| formula | space group | system | theory | mean atomic volume [Å³/atom] |
|---|---|---|---|---|
| KBSe2 | Cm, #8 | at 5 GPa | PET-OMat-S (machine-learned potential) | 22.2 |
| Fe13Mn3 | P4/mmm | -1.5% biaxial strain in the (001) plane | PBEsol | 10.6 |